| crystal | symmetry | system | theory | remark | substitutional energy [eV] |
|---|---|---|---|---|---|
| wurtzite-stannite copper cadmium germanium sulfide | Pmn2_1, #31 | Te substituting for S (Te(S)) (site 2 of 3), 1 in 16 | PET-OMat-S (machine-learned potential) | - | 0.85 |
| Mg2Ga3AlO8 | Imm2, #44 | Si substituting for Ga (Si(Ga)) (6-fold site), 1 in 6 | PET-OMat-S (machine-learned potential) | - | 0.05 |
| AgCuIn4 | I422, #97 | Li substituting for Ag (Li(Ag)), 1 in 4 | DFT (PBEsol) | - | -0.41 |
| AuCu3Sn4 | P-3m1 | Fe substituting for Cu (next to 1 Au, 1 Cu and 6 Sn), 1 in 12 | DFT (PBEsol) | - | 0.51 |
| W2GeSi3 | Cmmm, #65 | Nb substituting for W (Nb(W)) (next to 10 Si), 1 in 8 | DFT (r2SCAN) | - | -0.51 |
| Sc2Ge2Te5 | P-3m1, #164 | Br substituting for Te (Br(Te)) (next to 6 Ge), 1 in 20 | SevenNet-l3i5 (machine-learned potential) | doubtful: it includes the strain energy of another functional's geometry | -0.25 |
| InAl3As4 | P-43m, #215 | Pb substituting for Al (Pb(Al)), 1 in 12 | DFT (PBEsol) | doubtful: it includes the strain energy of another functional's geometry | 1.88 |
| MgZnO2 | R-3m, #166 | F substituting for O (F(O)), under -1.5% of biaxial strain in the (0001) plane ({111} on the underlying cubic axes), 1 in 26 | DFT (PBE) | doubtful: it includes the strain energy of another functional's geometry | 1.02 |
| TaMoN | P4/nmm, #129 | C substituting for N (C(N)), 1 in 8 | DFT (PBEsol) | - | 1.23 |
| GeSi2C2Sn | Cm, #8 | Ga substituting for Si (Ga(Si)), 1 in 10 | MACE-MPA-0 (machine-learned potential) | - | 0.80 |
| NaZrAl4 | Pm | Zn substituting for Al (site 1 of 4), 1 in 16 | PET-OMat-S (machine-learned potential) | - | 0.20 |
| GaAlNAs | P3m1, #156 | Fe substituting for Ga (Fe(Ga)) (4-fold site), 1 in 8 | DFT (PBEsol) | - | 0.28 |
| TaTe2 (tantalum ditelluride) | P6_3/mmc, #194 | Se substituting for Te (Se(Te)), 1 in 16 | optB88-vdW | doubtful: it includes the strain energy of another functional's geometry | -0.84 |
| SnGeS3Se | C2/m, #12 | Cl substituting for S (Cl(S)) (next to 1 Ge and 2 Sn), 1 in 12 | MACE-MPA-0 (machine-learned potential) | - | -1.00 |
| ZrTi2N3 | I4/mmm, #139 | Mo substituting for Zr (Mo(Zr)), 1 in 5 | SCAN | doubtful: it includes the strain energy of another functional's geometry | 3.12 |
| Pt2S3Te | P3m1, #156 | Cl substituting for S (Cl(S)) (site 2 of 3), 1 in 12 | PBE+D3(BJ) | - | 0.17 |
| B1 lithium chloride | - | S substituting for Cl (S(Cl)), 1 in 27 | MACE-MPA-0+D3(BJ) (machine-learned potential) | - | 3.25 |
| beta-GaSe | P63/mmc | Zn substituting for Ga, under -0.8% of biaxial strain in the (0001) plane, 1 in 16 | PBE+D3 | doubtful: it includes the strain energy of another functional's geometry | 0.62 |
| In2GaAlO6 | P-6m2, #187 | Zr substituting for In (Zr(In)), 1 in 6 | DFT (r2SCAN) | - | -3.39 |
| GaB2N3 | Imm2 | O substituting for N (3-fold site), 1 in 15 | MACE-MPA-0 (machine-learned potential) | - | -1.45 |
| R8 silicon | - | substitutional C (C(Si)) (site 2 of 2), 1 in 32 | DFT (r2SCAN) | doubtful | 1.68 |
| In2Ga4P5As | P1 | Hf substituting for In (next to 1 As and 3 P), 1 in 4 | DFT (PBEsol) | - | 0.15 |
| Mo2S3Se | P3m1, #156 | F substituting for S (F(S)) (site 2 of 3), 1 in 12 | DFT (PBE) | doubtful: it includes the strain energy of another functional's geometry | -0.35 |
| MgZn3O4 | I-42m, #121 | Ni substituting for Zn (Ni(Zn)) (site 1 of 2), 1 in 12 | DFT (PBEsol) | - | 2.54 |
| Co3NiSi8 | Pm-3m | As substituting for Si, 1 in 16 | DFT-LDA | doubtful: it includes the strain energy of another functional's geometry | 0.80 |
| Ag2ZnSiO4 | Pc, #7 | Ge substituting for Si (Ge(Si)), 1 in 4 | DFT (r2SCAN) | - | 3.63 |
| beta-MoSi2 | P6222 | Sn substituting for Mo, 1 in 9 | DFT (r2SCAN) | - | 7.15 |
| In3AlAs3Bi | Amm2, #38 | Si substituting for Bi (Si(Bi)), 1 in 4 | DFT-LDA | - | 0.22 |
| LaFeSi | P4/nmm, #129 | Co substituting for Fe (Co(Fe)), 1 in 8 | DFT (PBEsol) | - | -0.43 |
| Li2IrReO6 | R3, #146 | Ta substituting for Re (Ta(Re)), 1 in 4 | PET-OMAD-S (machine-learned potential) | - | -3.56 |
| Mg2Zn3Te5 | R3m, #160 | P substituting for Te (P(Te)) (site 4 of 5), 1 in 20 | PET-OMAD-S (machine-learned potential) | - | 1.24 |
| FePt2Co | P4/mmm, #123 | Mn substituting for Fe (Mn(Fe)), 1 in 8 | SevenNet-l3i5 (machine-learned potential) | - | 0.33 |